DFT results

hexagonal boron nitride, magnesium–boron defect pair (Mg_B–B_N), defect charge 0, spin quantum number S = 1/2, quasi-C1 symmetry, lattice fixed at experiment by r2SCAN on HSE06 geometries -> total spin-up minus spin-down population of the B atoms 0.69 electrons, total spin-up minus spin-down population of the Mg atoms 0.07 electrons, total spin-up minus spin-down population of the N atoms 0.23 electrons
amorphous In-Ga-Zn oxide (In:Ga:Zn = 2:1:3), O atom (bonded to 2 In and 2 Zn; 2.50 Å from the defect) at an O vacancy holding two H (charge +2; as one H on metal and a hydroxyl; the missing O was bonded to 4 In; nearest metals In at 2.2 Å, In at 2.2 Å, In at 2.5 Å, Zn at 3.0 Å and In at 3.1 Å) by r2SCAN meta-GGA (remark: not checked against measurements; a learned potential made the glass; includes a lasting rearrangement of the glass; without the cell's charged background, about 0.2 eV higher per unit of positive charge; with the core hole its sign may differ) -> initial-state O 1s core-level binding energy shift relative to the O average in the defect-free film 0.16 eV, initial-state contribution to the O 1s binding energy shift, referenced to the same atom with no defect present 0.36 eV
carbon [Fd3̄m, no. 227], Ga_C at the (111) intrinsic stacking fault, 0 charge state, its own carrier present, heavy-doping regime by r2SCAN (VASP) (remark: not checked against measurements) -> segregation energy at the site closest to the fault plane (negative = bound) -0.673 eV
wurtzite aluminium nitride, hydrogen–gallium defect pair (Hᵢ–Ga_Al), charge -1, Cs symmetry, local vibrational mode: the 2nd highest of 3 by RPBE at r2SCAN's lattice -> mode frequency (harmonic) 1657 cm-1
RuO2 [P42/mnm], P trapped at a vacancy of O, P next to 3 O, host Ru displaced off the lattice sites by r2SCAN meta-GGA (remark: run without spin, though r2SCAN would give the crystal moments) -> minimum P-O distance 1.57 Å, P–vacancy distance (vacancy on the nearest ideal Ru site) 0.58 Å, distance from P to the nearest O vacancy 2.2 Å
SiH₃N(CH₃)₂ adsorbed on the (100) face of CoSi terminated by both cobalt and silicon and already bearing 13.7 silicon adatoms per square nanometer, in-plane cell area 1.17 nm² by optB88-vdW//rev-vdW-DF2 (remark: the same calculation in rev-vdW-DF2 missed its lab check on clean surfaces; an adsorbed state may be short-lived; it may split as it lands; it binds differently on the clean surface) -> adsorption energy relative to that on the clean surface (positive = destabilized) 0.97 eV
monoclinic zirconium(IV) oxide [P2₁/c, no. 14], silicon–calcium defect pair (Si_Zr–Ca_Zr), charge state -2 by r2SCAN meta-GGA (remark: such values missed their lab check) -> initial-state O 1s core-level binding energy shift relative to the pristine crystal for an atom 3.0 Å from the defect center (higher value of 2 inequivalent site types at that distance) -0.08 eV, defect-induced change in the 1s binding energy of one oxygen atom 3.1 Å from the center of the defect (initial-state model, relative to the perfect crystal) -0.75 eV, defect-induced change in the 1s binding energy of one oxygen atom 3.5 Å from the center of the defect (initial-state model, relative to the perfect crystal) -0.65 eV, O 1s binding energy shift from the defect-free crystal in the initial-state approximation, for one atom 3.8 Å from the defect centre (lower value of 2 site types at this distance) -1.09 eV, initial-state O 1s core-level binding energy shift relative to the pristine crystal for an atom 3.8 Å from the defect center (higher value of 2 inequivalent site types at that distance) -0.16 eV, O 1s binding energy shift from the defect-free crystal in the initial-state approximation, for one atom 3.9 Å from the defect centre (lower value of 2 site types at this distance) -0.68 eV
gas-phase ligand exchange between GeH(CH₃)₃ and Al(CH₃)₃ to form Ge(CH₃)₄ and AlH(CH₃)₂ by transition-state theory with Eckart tunneling on PBE0-D3(BJ)//ωB97X-D3(BJ) (remark: not checked against measurements) -> log10 k_HPL at 100 °C (k in cm³/molecule/s) -28.0, log10 k_HPL at 200 °C (k in cm³/molecule/s) -25.2, log10 k_HPL at 300 °C (k in cm³/molecule/s) -23.4, log10 k_HPL at 400 °C (k in cm³/molecule/s) -22.1
SiH₂CH₃ on Ni/Si-terminated NiSi(111) with 2.6 preadsorbed PF₃ per nm², in-plane cell area 1.16 nm² by r2SCAN+rVV10//rev-vdW-DF2 (remark: the same calculation in rev-vdW-DF2 missed its lab check on clean surfaces; the layer rearranges into a higher form than its reference, and a lower one may exist) -> formation energy relative to CH₄(g), SiH₄(g) and H₂(g) -0.50 eV, adsorption energy relative to that on the clean surface (positive = destabilized) 0.31 eV
platinum dialuminide [Fm3̄m, no. 225], nitrogen hopping between interstitial positions by PBEsol on rescaled r2SCAN geometries (remark: not checked against measurements; the lowest interstitial has a host atom off its site, which may take a high barrier to reach; in the undisturbed crystal it would dissolve less, bind to vacancies much more strongly and perhaps move faster) -> migration barrier for 3D diffusion without ZPE correction 1.36 eV, activation energy for three-dimensional migration including r2SCAN zero-point energy 1.34 eV
initially bare α-Al2O3(1-102), after replacing 8.2 O per nm² by S, surface area of 1.22 nm² per cell by r2SCAN+rVV10 (remark: a rebuilt layer, which a real surface needn't reach) -> ΔV_vac relative to the unmodified surface, referenced to the bulk-like potential in the slab interior 2.19 eV
molybdenum monophosphide [P6̄m2, no. 187], iron diffusing by the vacancy mechanism, P sublattice, paired with V_P, rich limits at the elemental references or the onset of spontaneous vacancy formation, other compounds not considered by PBEsol on r2SCAN geometries (remark: the same calculation in r2SCAN missed its lab check; an upper bound; diffusion in real samples may be far faster) -> activation energy for diffusion including vacancy formation in the molybdenum-rich limit 3.50 eV, activation energy for diffusion including vacancy formation in the phosphorus-rich limit 5.02 eV
the aqueous cleavage of the B-O bond of B(OH)2-OSi(OH)3 (a cluster model of borosilicate glass) by HF2⁻, 2 further explicit waters, etchant at 1 mol/L, associative path by ωB97M-V/C-PCM//B3LYP-D4 (remark: this method missed its lab check) -> maximum Gibbs energy rise from the reactants or any minimum to a later transition state at 25 °C 54.2 kJ/mol, base-10 logarithm of the per-bond Eyring rate in s⁻¹ at 25 °C and an etchant concentration of 1 mol L⁻¹ 3.3
IrAl3 [P63/mmc], Na3As-type structure, in tension along [2-1-10], other stresses relaxed by RPBE (remark: past the first instability in r2SCAN) -> true stress in tension at 20% strain 18.3 GPa, true stress in tension at 22.5% strain 18.5 GPa, true stress in tension at 25% strain 18.6 GPa, true stress in tension at 27.5% strain 18.5 GPa, true stress in tension at 30% strain 18.2 GPa, true stress in tension at 32.5% strain 17.9 GPa
CaTiO₃/CaZrO₃ superlattice (perovskite structure, (111) orientation), layers alternately 3 and 1 cation planes thick, unstressed cell, SG P21/c by HSE06 on r2SCAN+rVV10 geometries (remark: not checked against measurements) -> calculated bandgap energy 4.22 eV
monoclinic gallium sesquioxide, vacancy–tin defect pair (V_Ga–Sn_Ga), charge -1, spin 1/2, on the Ga site with 4 O at a mean 1.84 Å and the Ga site with 4 O at a mean 1.84 Å, about Cs symmetry, nucleus: Ga with 4 O at 1.83 to 1.86 Å, 4.28 Å from the atom with the most spin by DD-PBE0 on HSE06 geometries (remark: this charge is never the stable one) -> ⁶⁹Ga quadrupole coupling constant 15.5 MHz, Voronoi atomic spin population ρ 0.000 electrons
OH-terminated amorphous SiO₂ (4.1 OH nm⁻²), those unreacted O-H bonds that were held in place (1 per cell) around the step (O)2Hf(NEtMe)2* + H2O → (O)2Hf(NEtMe)(OH)* + HNEtMe (earlier: Hf(NEtMe)4 binds at O-H and loses NEtMe as HNEtMe, then the grafted group loses NEtMe as HNEtMe to another O-H), in-plane cell area of 1.5 nm² by finite-field PBEsol (remark: not checked against measurements; one small patch, and a learned potential made the glass; the product may have lower forms; each bond is taken as a local mode) -> sum of the infrared intensities of their stretching vibrations after the step, for light polarized along the surface normal 1 km/mol
an N vacancy near the interface of SiO2 on GaN(1-100), 6.2 Å into the GaN from interface 1, total charge +2, reaction: H in the N vacancy → the vacancy + H on a nearby anion by r2SCAN + harmonic transition-state theory (remark: one path at one site in one model; a higher saddle may be missing; only H's modes are counted; no tunnelling; not checked against measurements) -> forward H/D kinetic isotope effect at 125 °C 1.1, forward H/D kinetic isotope effect at 400 °C 1.3, kinetic isotope effect on the reverse rate constant, k_H/k_D, at 125 °C 4.0, kinetic isotope effect on the reverse rate constant, k_H/k_D, at 400 °C 2.5
interstitial O near the interface of Al2O3 on As-terminated In0.5Ga0.5As(001), 5.2 Å into the amorphous Al2O3 from interface 2, the lower As-terminated (001) face of In0.5Ga0.5As against Al2O3, bonded to 3 Al at charge -2 by HSE06 hybrid DFT (remark: one site in one model; shallow levels aren't counted) -> equilibrium defect charge state across the full band gap of In₀.₅Ga₀.₅As -2 e
short-circuited Ru(0001)/Pca2_1-Hf₀.₅Zr₀.₅O₂(111)/Ru(0001) heterostructure, 6 cation planes thick, ordered alloy, hcp Ru strained to fit the film, abrupt single-domain model, polarization counted from cubic fluorite, with V in place of all the outermost cations and 1/2 O added for each outermost cation at its top interface, polarized away from the top interface, at the interface that the polarization points away from by r2SCAN+rVV10 (remark: not checked against measurements; the film reconstructed here) -> out-of-plane separation Δz between the film's outermost cations and the electrode's terminating plane 3.31 Å, buckling of the interfacial electrode plane 0.08 Å, Bader charge per unit area of the electrode half nearer the interface 3.83 e/nm², mean Bader charge on the outermost oxygen atoms of the film -0.92 e, maximum height of the film's O atoms above its outermost cation plane 1.48 Å
polar Pca2₁ ZrO₂ with cation-site fractions of 12.5% Sc and 6.25% Mo, zero pressure, single Zr₂₆Sc₄Mo₂O₆₄ SQS realization, lowest switching path found with all atoms free to move independently, 32 f.u. by DFT (PBEsol) (remark: not checked against measurements) -> energy barrier to polarisation reversal, ΔE_b 14.8 meV per formula unit
pristine rhodium (111) substrate, F atom (in F5W; bonded to W, and to Rh of the surface; one of 2 alike) of the adsorbed product of the step WF6 → WF5* + F*, θ = 1.01 nm⁻² by r2SCAN on r2SCAN+rVV10 geometries (remark: the product may have lower forms) -> ground-state QTAIM charge of F -0.66 e, q_Bader(F) with the core hole (hole charge included) -0.03 e, screening electrons gained by the adsorbate with the core hole (Bader count, which overstates charge transfer) 0.59
hydrogenated amorphous silicon, with 10% H (modelled as H12Si108), reaction Si-Si + HBr → Si-Br + H-Si of one molecule with one Si-Si bond, at one 2.43 Å bond picked for a low transition state, with the attacked Si bonded to 4 Si, and the leaving Si to 4 Si at angles of 94°, 104° and 126° to the bond by r2SCAN on r2SCAN+rVV10 geometries (remark: barely checked against measurements; a learned potential made the glass; some cells of the glass have a lower form; probably about 0.2 eV too low, to judge by coupled cluster on molecules) -> E(TS) − E(free molecule) − E(empty glass) 0.30 eV
IrSi [Pnma], Ge migration by the vacancy mechanism, on Si's site, paired with a vacancy of Si, axes b < a < c, rich limits set by the pure elements or spontaneous vacancies, ignoring other compounds by r2SCAN meta-GGA (remark: this method missed its lab check; diffusion in real samples may be far faster) -> activation energy for diffusion including vacancy formation in the iridium-rich limit 3.29 eV, activation energy for diffusion including vacancy formation in the silicon-rich limit 4.75 eV
ZrO₂, tetragonal, S.G. P42/nmc, 12.5% of cation sites occupied by Ti, epitaxially strained to the (111) plane of the polar phase at 0% biaxial strain, in its own lowest-energy orientation, single Zr₂₈Ti₄O₆₄ SQS by DFT (PBEsol) (remark: the same calculation in r2SCAN+rVV10 missed its lab check) -> ΔE vs. polar Pca21 film 10.7 meV per formula unit
zincite (zinc monoxide), substitutional cerium impurity at the zinc site (Ce_Zn), charge state +2 by PBEsol (partly with r2SCAN force constants) + T-matrix (remark: not checked against measurements; the defect's scattering is probably a little low; a charged defect's resonance can depend on the cell's size) -> lowest phonon scattering resonance frequency (sharp or broad) from phase-shift analysis 1.4 THz
the reaction TiCl4* → TiCl3* + Cl* on Al-terminated γ-TiAl(110) precovered with 17.5 Al per nm², 1.37 nm² cell by harmonic transition-state theory on optB88-vdW//rev-vdW-DF2 (remark: the same calculation in rev-vdW-DF2 missed its lab check on clean surfaces' barriers; DFT didn't follow the whole path; may be too fast, as any rise to the separated fragments isn't counted) -> lg(k_fwd/s⁻¹) at 200 °C 10.2, lg(k_fwd/s⁻¹) at 300 °C 10.6, lg(k_fwd/s⁻¹) at 400 °C 10.9, log10 of the fraction of gas-phase collisions with the surface that lead to reaction at 300 °C 0.0
aqueous cleavage of the Si-O bond of Si-OH at a corner of the cube Si8O12, whose other corners bear H (a cluster model of SiO2) by H3PO4, 3 added explicit waters, c(etchant) = 1 mol/L, along the associative path by PBE0-D3(BJ)/SMD//B3LYP-D4 (remark: this method missed its lab check) -> Gibbs free energy of the reactant complex relative to the separated reactants at 25 °C 10.3 kJ/mol, free energy of the Si–O bond-forming transition state TS1 relative to the isolated reactants at 25 °C 61.0 kJ/mol, Gibbs free energy of the first intermediate (adduct) relative to the separated reactants at 25 °C 53.9 kJ/mol, Gibbs energy ΔG of the 2nd intermediate (addition complex) relative to the infinitely separated reactants at 25 °C 68.2 kJ/mol, ΔG(TS3, Si–O cleavage) vs. separated reactants at 25 °C 72.0 kJ/mol, relative free energy of the product complex (PC) at 25 °C, with the sum of the isolated reactants set to zero 8.3 kJ/mol
Sc:ZrO₂, monoclinic P21/c, with Sc on 6.25% of cation sites, compensating V_O on 1.56% and uncompensated V_O on 3.12% of O sites, fully relaxed Zr₃₀Sc₂O₆₁ supercell, one special quasi-random structure by r2SCAN+rVV10 (remark: not checked against measurements) -> energy relative to the polar orthorhombic Pca2_1 phase -26.7 meV per formula unit
vanadium(III) nitride [P6̄m2, no. 187], substitutional silver impurity at the vanadium site (Ag_V) by r2SCAN meta-GGA (remark: not checked against measurements) -> solution energy of Ag relative to bulk Ag and bulk V 7.05 eV
TaF₅ adsorbate on Al-terminated Al₃Ta(110) bearing 17.9 Ta atoms nm⁻², in-plane cell area 1.4 nm² by rev-vdW-DF2 (remark: an adsorbed state may be short-lived; it may split as it lands) -> shortest bond from adsorbate Ta to surface Ta 2.88 Å, nearest-neighbour F_ads–Ta_surf distance 2.07 Å, length of the longest Ta-F bond within the adsorbed species 2.17 Å
m-hafnium(IV) oxide, lithium–titanium defect pair (Liᵢ–Ti_Hf), M_tot = 1 μ_B at q = 0, M_tot = 2 μ_B at q = -1 by DD-r2SCAN -> generalised configuration coordinate offset ΔQ between the 0 and -1 charge states 1.61 amu^½ Å, maximum displacement of any atom between the q = 0 and q = -1 geometries 0.18 Å